First-principles data

formula & system & theory & remark & magnetic moment within the H's atomic spheres (at 1.39 fs) [μB] & magnetic moment within the H's atomic spheres (at 2.85 fs) [μB] & magnetic moment within the H's atomic spheres (at 4.53 fs) [μB] & magnetic moment within the H's atomic spheres (at 6.55 fs) [μB] & magnetic moment within the H's atomic spheres (at 9.23 fs) [μB] & magnetic moment within the H's atomic spheres (at 12.5 fs) [μB] \\
\hline
rearranged form of amorphous HfO2 with F, then modified (added HF: 0.8 per nm²) & recoil ejection of H from the surface, kick along the outward normal to the H atom, which has 1 H-O bond to the surface and lies 2.64 Å below the highest atom, 1.19 nm² cell at 0 K, one trajectory after a recoil of 7.959 eV & r2SCAN molecular dynamics & a learned potential made the glass & 0.00 & 0.00 & 0.00 & 0.22 & 0.24 & 0.20 \\